## S at the asymmetric 52.2° grain boundary (3 -4 0)/(2 -11 10) (Σ75) in CsCl-type RuAl, lowest arrangement found, 3.0 solute atoms per nm²
r2SCAN + Landauer transport results
remark: this method missed its lab check on pure metals' clean boundaries; the solute changed the boundary's structure
specific resistance added to the clean boundary's: 0.323 fΩ m²
specific resistance: 1.66 fΩ m²
mean electron reflection probability (incident from the (3 -4 0) grain): 69.3 %
mean electron reflection probability (incident from the (2 -11 10) grain): 69.4 %
Landauer conductance per area: 0.4168 ×10¹⁵ S/m²

## an extra Ca atom in organosilicate glass (SiCOH) with CH2 as a quarter of its bridges, charge +1, Fermi level at mid-gap, mean over cells' lowest sites
r2SCAN results
remark: not checked against measurements; the glass is a bond-switching model
solution energy (against bulk Ca): 0.05 eV
solution energy (against a free Ca atom): -2.06 eV

## cyclo[C(CHCH)CCHCHCHCH] surface species on ruthenium (10-15)
optB88-vdW//rev-vdW-DF2 results
remark: the same calculation in rev-vdW-DF2 missed its lab check
formation energy (against CH4(g) and H2(g)): 6.33 eV

## gas-phase dissociative ionization e⁻ + SiCl3(OiPr) → SiCl2(OiPr)⁺ + Cl + 2 e⁻
PBE0-D3(BJ)//ωB97X-D3(BJ) results
remark: not checked against measurements
thermochemical threshold energy at 0 K: 11.83 eV

## amorphous InGaZnO4 quenched at 270 K/ps, O atom (bonded to 1 In and 3 Zn; 3.26 Å from the defect) at an O vacancy (charge +2; the missing O was bonded to 1 In, 1 Ga and 2 Zn; nearest metals In at 2.4 Å, Zn at 2.4 Å, Ga at 2.6 Å, Zn at 3.0 Å and Zn at 3.2 Å)
LAK on r2SCAN geometries results
remark: such values missed their lab check; a learned potential made the glass; the sign means little, as η is near 1
quadrupole coupling C_Q of ¹⁷O: 2.17 MHz

## zinc-blende AlAs, point defect As_{Al}, in its lowest form at each charge
HSE06 results
remark: not checked against measurements
transition level above valence band (+1/0): 1.11 eV
pressure coefficient of the transition level's height above the valence band (+1/0): 21 meV/GPa
pressure coefficient of the transition level's depth below the conduction band (+1/0): -43 meV/GPa

## gas-phase reaction AuCl(NMe3) → AuCl + NMe3
PBE0-D3(BJ) results
remark: this method missed its lab check
bond dissociation enthalpy at 298 K: 198.8 kJ/mol
reaction entropy at 298 K and 1 bar: 162 J/(mol K)

## elementary step MoOCl4* → MoOCl3* + Cl* on O-covered Mo(110) with 10.7 preadsorbed O atoms per nm², 1.12 nm² cell
RPBE//rev-vdW-DF2 results
remark: the layer rearranges into a higher form than its reference, and a lower one may exist; a pose with a barely broken bond is lower; an adsorbed state may be short-lived; it may split as it lands; the layer has a lower arrangement that the search missed; the barrier may be far too high, as the path may not begin at the reactant's lowest pose; a lower path, on which other bonds change too, may exist
activation barrier from the adsorbed reactant: 0.47 eV